DFT (PBEsol) gives Ti3VN4 (space group Pm-3m) an enthalpy of mixing ΔH_mix from the Fm-3m end members TiN and VN of 10.35 meV per atom, an isotropic Poisson ratio (VRH) of 0.230, a polycrystalline longitudinal sound velocity of 10.06 km/s, a polycrystalline shear wave velocity of 5.958 km/s and a Debye characteristic temperature from elastic data of 940.9 K.
PBEsol+U predicts that a (110) film of Cs2TlMnCl6 (about 8 Å thick (on the ordered crystal's own axes)) has a largest single-site spin moment (m_max) of 3.969 μB.
PBEsol+DMFT gives Cu2MoSe4 (space group I-42m, tetragonal) a highest long-lived on-site d-electron moment in the paramagnetic (PM) phase of 0.002 μB and a maximum equal-time d-shell moment of 1.754 μB.
GAM gives a Co dopant on an As site in Ni5GaAs (space group P4/mmm, tetragonal) (1 in 4) a mean density of states in a window of roughly ±0.4 eV centred on EF of 0.879 states/eV per atom, a spin polarization ratio near the Fermi energy of -28.63 %, a total spin moment per cell of 3.882 μB and a largest single-site spin moment (m_max) of 2.131 μB.